Crystal & Symmetry & Method & Relative total energy ΔE of the ZrBeSi-type polymorph [meV atom⁻¹] \\
\hline
ZrNF & F-43m & r2SCAN & 163 \\
BaKSb & F-43m & r2SCAN & -40 \\